{"formula": "LiBiTe2", "sg": "R-3m, rhombohedral", "case": "neutral Bi monovacancy (V_Bi), Bi-rich", "xc": "r²SCAN+rVV10", "formation energy [eV]": 2.75}
{"formula": "Ba2P2S6", "sg": "P21/c, monoclinic", "case": "neutral Ba monovacancy (V_Ba), Ba-rich", "xc": "r2SCAN", "formation energy [eV]": 8.58}
{"formula": "Ti2ZnN", "sg": "P63/mmc", "case": "neutral Zn vacancy, Zn-rich", "xc": "r2SCAN", "formation energy [eV]": 2.31}
{"formula": "CdZnSe2", "sg": "P-4m2, tetragonal", "case": "neutral Cd monovacancy (V_Cd), Cd-rich", "xc": "r²SCAN+rVV10", "formation energy [eV]": 3.51}
{"formula": "TbFeSi", "sg": "P4/nmm", "case": "neutral Fe vacancy, Fe-rich", "xc": "r²SCAN+rVV10", "formation energy [eV]": 0.69}
{"formula": "BiCuPdSe3", "sg": "P212121", "case": "neutral Se vacancy, Se-rich", "xc": "r2SCAN", "formation energy [eV]": 1.99}
{"formula": "YPdGa", "sg": "Pnma, orthorhombic", "case": "neutral Y monovacancy (V_Y), Y-rich", "xc": "r2SCAN", "formation energy [eV]": 3.28}
{"formula": "Ta3Zn3N", "sg": "Fd-3m, cubic", "case": "neutral N monovacancy (V_N), N-rich", "xc": "r2SCAN", "formation energy [eV]": 3.14}
{"formula": "Nd11Ir4Tl9", "sg": "Cmmm, orthorhombic", "case": "neutral Nd monovacancy (V_Nd), Nd-rich", "xc": "r2SCAN", "formation energy [eV]": 1.48}
{"formula": "CsBiTe2", "sg": "R-3m, rhombohedral", "case": "neutral Te monovacancy (V_Te), Te-rich", "xc": "r²SCAN+rVV10", "formation energy [eV]": 2.41}
{"formula": "Ca4HfN4", "sg": "P-1", "case": "neutral Ca vacancy, Ca-rich", "xc": "r2SCAN", "formation energy [eV]": 5.50}
{"formula": "ScAu2In", "sg": "Fm-3m", "case": "neutral In vacancy, In-rich", "xc": "r2SCAN", "formation energy [eV]": 1.28}
{"formula": "NaTaN2", "sg": "I-42d, tetragonal", "case": "neutral N monovacancy (V_N), N-rich", "xc": "r2SCAN", "formation energy [eV]": 4.11}
{"formula": "Li2Mn4N3", "sg": "P21/c, monoclinic", "case": "neutral N monovacancy (V_N), N-rich", "xc": "r2SCAN", "formation energy [eV]": 1.57}
{"formula": "IrAl2", "sg": "Pnma, orthorhombic", "case": "neutral Ir monovacancy (V_Ir), Ir-rich", "xc": "r2SCAN", "formation energy [eV]": 3.27}
{"formula": "TaCo2Al5", "sg": "I4/mmm", "case": "neutral Co vacancy, Co-rich", "xc": "r2SCAN", "formation energy [eV]": 1.24}